Computed values

LuAc2AlO6 (space group No. 148) by HSE06 => theoretical direct gap Eg^dir 6.03 eV, theoretical band gap with SOC 5.95 eV
CuAl5O8 (space group No. 216) by HSE06 => theoretical direct gap Eg^dir 2.75 eV
PbZn5BeIn8Se20 (space group No. 82) by HSE06 => theoretical direct gap Eg^dir 1.14 eV
LiZr6BCl12 (space group No. 148) by HSE06 => theoretical direct gap Eg^dir 1.12 eV
MgHgTe2 (space group I-42d) by r2SCAN+rVV10 => theoretical direct gap Eg^dir 1.26 eV
h-magnesia by HSE06 => theoretical direct gap Eg^dir 5.05 eV, crystallographic density Dx 3.04 g/cc, energy above the convex hull of competing phases 50 meV per atom; vs experiment: MgO (Fm-3m): band gap 8.0 eV (probably optical gap); MgO (periclase, Fm-3m): density 3583 kg/m³
CsPrTeBr2 (space group Cmcm) by r2SCAN+rVV10 (remark: 4f levels left out) => theoretical direct gap Eg^dir 0.92 eV
GdMgBO4 (space group No. 62) by HSE06 => theoretical direct gap Eg^dir 7.01 eV
MgFe2O3 (space group No. 15) by r2SCAN+U => theoretical direct gap Eg^dir 2.21 eV
LuAg4Sc3S8 (space group No. 6) by HSE06 => theoretical direct gap Eg^dir 2.65 eV, theoretical band gap with SOC 2.47 eV
BiMg3Al5Te9 (space group No. 1) by r2SCAN => theoretical direct gap Eg^dir 1.78 eV, theoretical band gap with SOC 1.65 eV
RbBiO3 (space group No. 148) by HSE06 => theoretical direct gap Eg^dir 2.82 eV, crystallographic density Dx 6.21 g/cc
Ru2GaAs (space group No. 4) by HSE06 => theoretical direct gap Eg^dir 0.62 eV
TlCaVO5 (space group No. 15) by HSE06 => theoretical direct gap Eg^dir 3.38 eV
Ca2Fe2O5 (dicalcium ferrite) (space group No. 164) by HSE06 => theoretical direct gap Eg^dir 3.27 eV, crystallographic density Dx 3.94 g/cc, energy above the convex hull of competing phases 68 meV per atom; vs experiment: Ca2Fe2O5 (Pnma): density 4.02 g/cm³ (single crystal, X-ray density, X-ray diffraction)
scheelite-type hafnium orthosilicate (space group No. 88) by HSE06 => theoretical direct gap Eg^dir 6.89 eV, theoretical band gap with SOC 6.71 eV; vs experiment: HfSiO4 (amorphous): band gap 6.0 eV